Simulation summary

Q: What does GGA-PBEsol give for a neutral Sc vacancy in C15 ScIr₂ (24 atoms/cell)?
A: The N(E) within ~0.4 eV of EF is 0.786 states/eV per atom.

Q: What does LDA give for a Hf-on-Ta substitution in hexagonal TaNb₃N₄ (#187) (site fraction 1/4) (remark: doubtful)?
A: The N(E) within ~0.4 eV of EF is 0.191 states/eV per atom.